DFT results

We ran r²SCAN on Ta2Mn3Al (P4/mmm) (-1.2% biaxial strain in the (110) plane) and found that its density of states N(E) averaged over approximately EF ± 0.2 eV is 0.786 states/eV per atom, its spin polarisation in the vicinity of the Fermi level is 14.20 % and its maximum local spin moment is 2.554 μ_B.

When CoRhAs2 (P21/m) is calculated with HSE, the density of states N(E) averaged over approximately EF ± 0.2 eV is 0.341 states/eV per atom.

We ran TPSS on Hf₃Pt (Pm3̄n) and found that its density of states N(E) averaged over approximately EF ± 0.2 eV is 1.109 states/eV per atom.

When Ta₂TiMoSi₄ (Pmm2) (under uniaxial strain of +1% in the [010] direction, other dimensions fixed) is calculated with HISS, the density of states N(E) averaged over approximately EF ± 0.2 eV is 0.300 states/eV per atom, the elastic strain energy is 2.128 meV atom⁻¹ and the stress along the uniaxial loading direction (positive for tension) is 3.877 GPa.